Crystal & Symmetry & Functional & Electronic density of states near the Fermi level (within about 0.4 eV) [states/eV per atom] \\
\hline
GaAl$_2$N$_2$As & P3m1 & HSE & 0.077 \\